## LaPt5Si3 (space group Cmcm)
r²SCAN results
L* value: 74
a* (CIELAB colour): 0.00
b*: 5
CIELAB chroma C*: 5

## MgAuIn (space group F-43m)
r²SCAN results
L* value: 92
a* (CIELAB colour): -11
b*: 40
CIELAB chroma C*: 42

## Ni2VGa (space group I4/mmm)
r²SCAN results
L* value: 77
a* (CIELAB colour): -2
b*: -5
CIELAB chroma C*: 5

## CuAl2-type iron distannide
r²SCAN results
L* value: 84
a* (CIELAB colour): 1
b*: -3
CIELAB chroma C*: 3

## YMgAu2 (space group P4/mmm)
r²SCAN results
L* value: 88
a* (CIELAB colour): -2
b*: 22
CIELAB chroma C*: 22

## Y3PdCu3 (space group Imm2)
r²SCAN results
L* value: 80
a* (CIELAB colour): 6
b*: 14
CIELAB chroma C*: 15

## SrPd3Si2 (space group Imma)
r²SCAN results
L* value: 73
a* (CIELAB colour): -7
b*: 2
CIELAB chroma C*: 7

## BaAu2As2 (space group C2/m)
r²SCAN results
L* value: 75
a* (CIELAB colour): 0.00
b*: 2
CIELAB chroma C*: 2